Relaxed structures from a DFT study of the aqueous cleavage of the Sn-O bond of Sn(OH)3-OGa(OH)2(H2O) (a cluster model of an oxide of In, Ga, Zn or Sn, such as IGZO or ITO) by HF with H3O⁺; 3 further explicit waters, its parts already together

They can include metastable forms and fragments. Learned potentials proposed many of the starting structures.

An intermediate (1 F, 1 Ga, 17 H, 11 O and 1 Sn atoms, charge +1, singlet), relaxed in B3LYP-D4 in a continuum of water:
31
pbc="F F F"
O 0.266 2.111 1.228
Ga -0.261 0.307 1.445
O 1.201 0.014 2.88
O -1.912 0.505 0.315
O 0.934 -0.248 0
Sn 1.009 0.295 -2.041
O 0.761 -1.699 -2.42
O 1.268 2.279 -1.098
O 1.174 1.091 -3.894
F 3.016 0.12 -1.875
O -1.479 0.715 3.071
O -0.672 -1.661 1.715
O -0.866 -2.837 -0.598
O -1.028 0.649 -2.034
H 0.877 3.006 -1.61
H 1.947 0.634 2.799
H -0.263 -2.44 -1.29
H -1.625 0.583 -0.684
H 0.49 -1.86 -3.338
H 0.838 2.303 -0.15
H 2.104 1.119 -4.169
H -1.471 -1.852 2.232
H -0.758 -2.156 0.829
H -1.19 0.339 3.92
H -1.248 1.493 -2.459
H 1.588 -0.878 2.897
H -0.448 2.735 1.422
H -2.523 -0.246 0.372
H -0.662 -3.784 -0.586
H -2.417 0.474 2.973
H 1.352 -1.11 0.147

An intermediate (1 F, 1 Ga, 17 H, 11 O and 1 Sn atoms, charge +1, singlet), relaxed in B3LYP-D4 in a continuum of water:
31
pbc="F F F"
O -2.835 0.036 2.755
Ga -1.65 0.117 1.054
O -2.969 1.048 0.202
O -1.335 -1.708 0.961
O -0.239 0.333 -0.532
Sn 1.999 -0.454 -0.414
O 1.002 -2.265 0.23
O 1.701 -1.161 -2.287
O 1.891 0.142 1.537
F 3.775 -1.336 -0.162
O 0.3 2.773 -1.141
O -0.958 -0.966 -2.633
O -0.349 1.119 2.09
O 2.601 1.38 -1.043
H -3.787 -0.066 2.583
H -2.715 1.283 -0.702
H -0.518 1.185 3.044
H -1.7 -2.208 1.706
H 0.97 -2.954 -0.456
H 2.229 -0.651 -2.923
H 2.08 -0.593 2.144
H -1.231 -0.415 -3.382
H 1.243 2.469 -1.211
H -0.158 1.324 -0.782
H 3.198 1.787 -0.394
H 0.012 -1.132 -2.758
H -2.604 -0.644 3.412
H 0.022 -2.107 0.556
H 0.619 0.748 1.943
H 0.039 3.037 -2.037
H -0.637 -0.122 -1.36

The reactants' complex (1 F, 1 Ga, 17 H, 11 O and 1 Sn atoms, charge +1, singlet), relaxed in B3LYP-D4 in a continuum of water:
31
pbc="F F F"
O -2.055 -1.096 -2.677
Ga -0.662 -0.336 -1.391
O -1.572 -1.407 0.019
O -1.87 1.207 -1.005
O 0.64 0.528 -0.26
Sn 0.592 1.056 1.814
O -1.018 2.2 1.194
O 0.618 1.433 3.812
O -0.719 -0.51 2.177
F 1.959 -2.283 0.175
O 0.641 -1.773 -1.792
O -0.013 0.664 -3.062
O 2.061 2.364 1.3
O 2.12 -0.564 1.968
H -2.455 -1.947 -2.426
H -1.385 -2.358 -0.048
H 1.188 2.188 4.029
H -2.816 0.989 -0.973
H -1.791 -1.177 -3.61
H 2.06 -1.27 1.217
H -1.24 -1.098 0.971
H -0.065 1.634 -2.998
H 1.221 -2.027 -0.937
H -1.691 2.287 1.886
H -1.617 1.652 -0.105
H 0.899 0.456 -3.329
H -0.317 -1.197 2.731
H 2.446 2.784 2.085
H 0.261 -2.59 -2.153
H 3.032 -0.229 1.966
H 1.548 0.42 -0.578
